Simulation summary

In₃PO₄ (#173), O self-interstitial (Oᵢ) by HSE06 (remark: further charges may be stable) => E(0/2−) - E_VBM 0.61 eV, E_CBM - E(0/2−) 0.57 eV
AgTaS₃ (silver tantalum sulfide) (#63), Ta vacancy defect (v(Ta)) by HSE06 (remark: further charges may be stable) => E(+/−) - E_VBM 0.06 eV, E_CBM - E(+/−) 0.33 eV
Ba₂TmNbO₆ (barium thulium niobium oxide) (#225), Mg incorporated on the Tm sublattice (Mg(Tm)) by r2SCAN with HSE06 band edges (remark: further charges may be stable; 4f levels left out) => acceptor ionization energy (0/−) 0.80 eV, E_CBM - E(0/−) 3.70 eV
low-barium disilicate, Al incorporated on the Si sublattice (Al(Si)) by HSE06 (remark: further charges may be stable) => E(+/0) - E_VBM 0.35 eV, donor ionization energy (+/0) 6.26 eV